DD-RSH-CAM predicts that substitutional Pb on the Al site in ScAl7N8 [Cm] (ordered alloy, Wyckoff position 2a, coordinated by 4 N at an average distance of 1.91 Å) (remark: this method missed its lab check on levels) has an emission width at 300 K (hole capture at charge 0) of 0.64 eV.
RPBE on r²SCAN geometries predicts that an extra Sb atom in amorphous Ru50Zr50 (relaxed from the largest voids, mean over sites) (remark: not checked against measurements; a learned potential made the glass) has a solution energy (against bulk Sb) of -0.20 eV and a solution energy at the easiest hop's saddle (against bulk Sb) of 0.93 eV.